r2SCAN with HSE06 band edges gives a substitutional Si impurity at the Al site in Al2GeSe (I-42d, No. 122) (growth conditions most conducive to defect formation) (remark: further charges may be stable) a formation energy ΔEf with the Fermi level at the center of the bandgap of 1.31 eV.

r2SCAN+rVV10 with HSE06 band edges predicts that H at an interstitial site in Ca2AuSb (Fm-3m, No. 225) (growth conditions most conducive to defect formation) has a formation energy ΔEf with the Fermi level at the center of the bandgap of 1.36 eV.

r2SCAN with HSE06 band edges predicts that a N interstitial in Zr2ON2 (P1, No. 1) (growth conditions most conducive to defect formation) (remark: further charges may be stable) has a formation energy ΔEf with the Fermi level at the center of the bandgap of 3.51 eV.

r2SCAN+rVV10 with HSE06 band edges gives S on Se's site in ScPSe3S (P-1) (site 2i at 0.12 0.54 0.79, in the growth that favours it most) a formation energy ΔEf with the Fermi level at the center of the bandgap of 0.01 eV.

r2SCAN with HSE06 band edges gives a Mg-on-Sn antisite defect in copper magnesium tin sulfide (I-42m, No. 121) (growth conditions most conducive to defect formation) (remark: further charges may be stable) a formation energy ΔEf with the Fermi level at the center of the bandgap of 1.81 eV.

r2SCAN with HSE06 band edges gives Mg on Ca's site in CaMg3GeN4 (Cm) (in equilibrium with the phases into which the crystal would decompose) a formation energy ΔEf with the Fermi level at the center of the bandgap of 1.15 eV.

r2SCAN+rVV10 with HSE06 band edges gives F on O's site in TeO2 (C2/c) (in the growth that favours it most) (remark: further charges may be stable) a formation energy ΔEf with the Fermi level at the center of the bandgap of 0.72 eV.

r2SCAN+rVV10 with HSE06 band edges gives a vacant S site in YAuS2 (R-3m, No. 166) (growth conditions most conducive to defect formation) a formation energy ΔEf with the Fermi level at the center of the bandgap of 2.31 eV.